DFT results

## Ag2 K2 Se1 Te1 (#99), +0.8% uniaxial deformation along [001]
PBEsol results
energy relative to the unstrained cell: 0.142 meV/atom
uniaxial stress, positive in tension: 0.225 GPa